Calculated properties

We ran RPBE on rescaled r2SCAN geometries on a freestanding nanowire (growth direction [2-1-10], diameter 0.56 nm) of Al3Cu2 (space group P-3m1, no. 164) (7 atoms per unit cell, composition Al4Cu3, T = 300 K, transport along the wire axis) (remark: not checked against measurements) and found that its ballistic conductance (Fermi level shifted by -0.2 eV) is 2.38 G₀, its ballistic conductance (Fermi level shifted by -0.1 eV) is 2.28 G₀, its ballistic conductance (Fermi level shifted by +0.1 eV) is 2.12 G₀ and its ballistic conductance (Fermi level shifted by +0.2 eV) is 2.23 G₀.
We ran rev-vdW-DF2 on the band of the bend of OH bonded to Si (the highest in wavenumber of 3 such; one mode per cell) at the reacting site before the step O-H* + Si(nPr)(OMe)3 → O-Si(OMe)3* + C3H8 on OH-terminated amorphous SiO2 (4.1 OH nm⁻²) (1.5 nm² surface cell) (remark: such values missed their lab check in r2SCAN+rVV10; one small patch, and a learned potential made the glass) and found that its harmonic wavenumber is 1143 cm-1.
When interstitial Fe in diamond-cubic Ge (space group Fd-3m) (at the measured lattice, charge +1, spin 3/2, about C3v symmetry, nucleus: Ge with 4 Ge at 2.45 to 2.53 Å and 1 Fe at 2.79 Å, 2.79 Å from the atom with the most spin, mean of 3 alike) is calculated with PBEsol on HSE06 geometries (remark: the isotropic part lacks core polarization), the isotropic ⁷³Ge hyperfine coupling a is -3.83 MHz and the axial ⁷³Ge hyperfine coupling b (A∥ = a + 2b) is -0.52 MHz.
When a bilayer of GaSe-type GaInSe2 (Se-In-Ga-Se from the bottom) on SnSe2 sliding from AbC AccA to AbC BaaB stacking (stacking written from the bottom layer up, anion sites capitalized, lattice mismatch fully accommodated by strain) is calculated with r2SCAN+rVV10 (remark: not checked against measurements; the shear stress is rough), the peak interlayer shear stress (out of AbC AccA stacking) is 306 MPa.
When the dissociation of adsorbed CH3OH into CH3O* and H* on Ru(0001) bearing 1.3 2,3-dimethyl-1,3-butadiene per nm² (1.59 nm² cell, dmbd: 2,3-dimethylbutadiene) is calculated with r2SCAN+rVV10//rev-vdW-DF2 (remark: the same calculation in rev-vdW-DF2 missed its lab check on clean surfaces' barriers; the clean surface's cell may differ in width), the energy of the transition state less that on the clean surface, both relative to the gas is -0.05 eV.
We ran r2SCAN on r2SCAN+rVV10 geometries on 2H-MoS2 (P63/mmc) with Br on 1.56% of the S sites (5.8×10²⁰ cm⁻³) (bulk layered crystal, periodic array of neutral dopants, at the undoped r2SCAN+rVV10 lattice, site symmetry m, no spin-orbit coupling) (remark: not checked against measurements; another form is close in energy, and other methods may prefer it) and found that its magnetic moment per dopant is 0.99 μB, its magnetic moment on Br is 0.06 μB and its magnetic moment on Br's neighbors is 0.81 μB.
When La on Hf's site in HfSiO4 (space group I41/amd) (net spin 2 μB at charge +1 and 1 μB at charge 0) is calculated with r2SCAN meta-GGA (remark: less sure for a partly filled level; one charge would lose its carrier to a band; depends on the cell's size; such energies were too low in their lab check), the vertical emission energy if radiative (electron capture at charge +1) is 5.78 eV and the vertical photoionization energy (hole release from charge +1) is 0.22 eV.
We ran rev-vdW-DF2 on subsurface N interstitial in Si-terminated h-MoSi2(10-11) (5.6 N/nm² adlayer (4 per cell), weakest-bound atom placed in its most stable position at most 2.15 Å beneath the surface, all others adsorbed) (remark: the layer reconstructs the surface, and other reconstructions may be lower; metastable, as a structure with another adatom moved lies lower) and found that its vibrational frequency of N in the fixed host (lowest of three modes) is 415 cm⁻¹, its vibrational frequency of N in the fixed host (middle of three modes) is 509 cm⁻¹ and its vibrational frequency of N in the fixed host (highest of three modes) is 816 cm⁻¹.
We ran HSE06-D3(BJ)//r2SCAN+rVV10 on the reaction Ti* + SnCl4(g) → [1 Sn in Ti's place]* + TiCl4(g) at a top Ti atom (originally bonded to 5 O) on uncovered (110) surface of TiO2 in the rutile structure (1.15 nm² supercell) (remark: not checked against measurements; sensitive to the slab's thickness) and found that its reaction energy of the conversion is 1.37 eV.
We ran ωB97M-V/SMD//B3LYP-D4 on the second reaction intermediate of Si-Ge bond breaking in the wet etching of SiGe by aqueous HF2⁻ (cluster model SiH2(GeH3)-GeH3) (no further explicit waters, etchant at 1 mol/L, associative path; at this point: with the bond broken and a new group on the center) and found that its Si-Ge Wiberg bond order (bond to the leaving group) is 0.06, its intrinsic atomic orbital charge on the central Si is 0.90 e, its intrinsic atomic orbital charge on the leaving Ge is -0.23 e and its Si-F Wiberg bond order (new bond) is 0.56.
We ran LAK on r2SCAN geometries on an In atom (neighbours O at 2.10, 2.11, 2.17, 2.43, 2.44 and 2.55 Å; H at 1.96 Å; nearest metal Ga at 3.20 Å; 1.96 Å from the defect) at interstitial H (charge -1; as H on metal; nearest metals In at 2.0 Å, In at 2.0 Å, Ga at 3.0 Å, Ga at 3.2 Å and In at 3.5 Å) in In-Ga-O in the amorphous phase (In:Ga at. ratio 2:1) (remark: such values missed their lab check, which had only other elements; a learned potential made the glass; usually not the lowest form at this charge; includes a lasting rearrangement of the glass; the sign means little, as η is near 1) and found that its quadrupole coupling C_Q of ¹¹⁵In is -224 MHz and its field-gradient asymmetry η is 0.91.
When cleavage on the (111) plane of AlP (space group F-43m) (cut between atomic planes 2.37 Å apart, with Al outermost on one side and P on the other) is calculated with r2SCAN meta-GGA, the traction (at a rigid opening of 1.05 Å) is 19.3 GPa, the traction (at a rigid opening of 1.4 Å) is 15.7 GPa, the traction (at a rigid opening of 1.9 Å) is 8.02 GPa, the traction (at a rigid opening of 2.6 Å) is 3.33 GPa and the traction (at a rigid opening of 3.6 Å) is 0.67 GPa.
We ran HSE06 on r2SCAN geometries on As-site Ge at the 30° Ga-core Shockley partial in GaAs (space group F-43m, no. 216) (Burgers vector 1/6⟨112⟩, line along ⟨110⟩, glide plane (111), core structure: glide set, with its core atoms paired along the line, one defect per 16.0 Å of line) (remark: not checked against measurements) and found that its most stable charge state (at the core, Fermi level at mid-gap) is 1 e and its most stable charge state (in the bulk, Fermi level at mid-gap) is -1 e.
When an ordered monolayer of the phosphonic acid C12H11O3P (R-PO(OH)2 → RPO3H* + ½ H2, R = biphenyl-4-yl) on bare Ir(111) (5.24 molecules per nm², 2 per cell) is calculated with BEEF-vdW on rev-vdW-DF2 geometries (remark: not checked against measurements; a thicker slab probably binds a little more strongly), the reaction energy per molecule (from the uncoated surface and the gas, negative if favourable) is -0.67 eV.
When the Al_Ga-Mg_Ga associate in beta-Ga2O3 (charge +1, spin 1, on the Ga site with 6 O at a mean 2.00 Å and the Ga site with 6 O at a mean 2.00 Å, about C1 symmetry, nucleus: O with 2 Ga at 1.92 to 2.11 Å and 1 Mg at 2.14 Å, with the most spin) is calculated with HSE06 hybrid DFT, the principal ¹⁷O hyperfine value (smallest in size) is 38.1 MHz, the principal ¹⁷O hyperfine value (middle in size) is 39.1 MHz, the principal ¹⁷O hyperfine value (largest in size) is -156 MHz and the core-polarization part of the isotropic ¹⁷O hyperfine coupling is 55.3 MHz.
When the V_Al-H_i associate in theta-Al2O3 (space group C2/m, no. 12) (charge +1, spin 3/2, on the Al site with 4 O at a mean 1.77 Å, about Cs symmetry, nucleus: O with 3 Al at 1.80 to 1.94 Å, 3.0 Å from the atom with the most spin, mean of 2 alike) is calculated with r2SCAN on HSE06 geometries (remark: in a test radical the isotropic part was over 25% off the all-electron value), the isotropic ¹⁷O hyperfine coupling a is -20.6 MHz and the axial ¹⁷O hyperfine coupling b (A∥ = a + 2b) is -24.3 MHz.
When polar orthorhombic (Pca21) Hf0.5Zr0.5O2 with Sr on 6.25% of the cation sites and compensating vacancies on 3.12% of the O sites ((111) film at +2% biaxial strain, one quasi-random Hf15Zr15Sr2O62 cell, uniform polarization reversal with the polar and spacer layers swapping roles) is calculated with r2SCAN+rVV10 (remark: not checked against measurements), the switching barrier is 35.8 meV per formula unit, the energy of the reversed state relative to the start, with the dopants left in place is 32.7 meV per formula unit, the spontaneous polarization (half the charge switched along c) is 34.5 μC/cm² and the spontaneous polarization (normal to the film) is 19.5 μC/cm².
When a Zn atom (with a share of the trapped electrons; neighbours O at 1.94, 1.99 and 2.08 Å; nearest metal Zn at 2.43 Å; 4.3 Å from the defect) at an O vacancy holding one H (charge -1; as H on metal; the missing O was bonded to 2 Ga and 2 Zn; nearest metals Ga at 1.8 Å, Zn at 2.2 Å, Ga at 2.4 Å, Zn at 3.3 Å and Ga at 3.6 Å) in amorphous InGaZnO_x (In/Ga/Zn molar ratio 1/3/2) is calculated with LAK on r2SCAN geometries (remark: such values missed their lab check; a learned potential made the glass; metals trap two of the electrons, and in HSE06 such forms are almost never as stable as charge +1; the sign means little, as η is near 1), the quadrupole coupling C_Q of ⁶⁷Zn is -14.9 MHz and the field-gradient asymmetry η is 0.88.
We ran HISS on the Ge_Ga-N_i associate in hexagonal GaN (net magnetization 2 μB (q = +2), 1 μB (q = +1)) (remark: the pair isn't bound at some charges; this method missed its lab check) and found that its transition level above valence band (+2/+1) is 1.50 eV and its transition level below conduction band (+2/+1) is 2.56 eV.
We ran r2SCAN meta-GGA on the recoil ejection of O from the surface of bare bixbyite In2O3(111) (outermost O atom with 3 O-In bonds to the surface, recoil along the outward surface normal, 1.78 nm² cell, 0 K) (remark: not checked against measurements; not converged with the k-mesh) and found that its frozen-atom removal energy (to take neutral O far away with every atom frozen) is 5.96 eV.
When monoclinic (P21/c) Hf0.5Zr0.5O2 with Sc on 6.25% of the cation sites and H on 3.12% of the anion sites (stress-free, one quasi-random Hf15Zr15Sc2O62H2 cell) is calculated with r2SCAN meta-GGA (remark: not checked against measurements), the mean optical permittivity is 4.69.
We ran HSE06 on r2SCAN geometries on P-4m2 GaAlAs2 with 6.8×10²⁰ Mg atoms/cm³ occupying 6.25% of the Al positions (ordered alloy supercell, periodic charge-neutral doping, pristine r2SCAN lattice constants, SOC not included) (remark: this method missed its lab check) and found that its optical effective mass along c (undoped host with as many holes in rigid bands) is 0.467 m_e and its optical effective mass perpendicular to c (undoped host with as many holes in rigid bands) is 0.471 m_e.
When a surface Ti atom (bonded to 5 N, and to Cl of the adsorbate; level with the adsorbate-free surface's top heavy atom) beside reacted SiH3Cl (split into SiH3 (on N and Ti) and Cl (on Ti)) on TiN(100) (clean surface) (θ = 0.86 nm⁻²) is calculated with RPBE ΔSCF on r2SCAN+rVV10 geometries (remark: its lab check passed, but had no case like this; other products may be lower), the core-level Ti 2p3/2 binding-energy shift (relative to the substrate's own line) is 0.15 eV.
When layered hexagonal (held flat) GaN with Sr on 8.33% of the cation sites and Ge on 8.33% of the cation sites (stress-free, one quasi-random Ga40Sr4Ge4N48 cell) is calculated with r2SCAN+rVV10 (remark: not checked against measurements), the energy relative to the wurtzite phase is 455.1 meV per formula unit.